First-principles data

Calculations on ZrTiZnN [P63mc] with r²SCAN yield a magnetic moment of 0.0 Bohr magnetons per atom.
Calculations on tetragonal Ta₄NiB(100) [#124] (no spin) with r²SCAN yield an electron work function of 4.1 eV.